Simulation summary

| Compound | Space group | experiment | Functional | Result |
|---|---|---|---|---|
| NiFe(PO$_4$)$_2$ | R3, rhombohedral | - | r2SCAN+U | computed least direct gap slope with log volume -3.46 eV; log moment slope with log volume 0.09; hydrostatic bulk modulus 105 GPa |
| Sr2Hf3S8 | C2/m | - | r2SCAN+rVV10 | computed least direct gap slope with log volume 1.52 eV; hydrostatic bulk modulus 57.8 GPa |
| SrNb$_6$O$_{16}$ | Amm2, orthorhombic | - | r²SCAN | computed least direct gap slope with log volume -2.03 eV; hydrostatic bulk modulus 179 GPa |
| LaSc$_3$(BO$_3$)$_4$ | C2/c, monoclinic | - | r²SCAN | computed least direct gap slope with log volume -5.49 eV; hydrostatic bulk modulus 145 GPa |
| ScSbSe$_3$ | R3m, rhombohedral | - | r2SCAN+rVV10 | computed least direct gap slope with log volume 3.14 eV; hydrostatic bulk modulus 35.6 GPa |
| BaGeB2Se6 | P1 | - | r²SCAN | computed least direct gap slope with log volume 1.11 eV; hydrostatic bulk modulus 37.8 GPa |
| cubic perovskite PbZrO$_3$ | - | PbZrO3 (orthorhombic (I), Pbam): bulk modulus = 154 GPa (K0' fixed at 4, Birch-Murnaghan fit, X-ray diffraction) | r²SCAN | computed least direct gap slope with log volume -0.66 eV; hydrostatic bulk modulus 171 GPa |
| CaZr$_2$F$_{10}$ | C2/c, monoclinic | - | r²SCAN | computed least direct gap slope with log volume -0.44 eV; hydrostatic bulk modulus 47.3 GPa |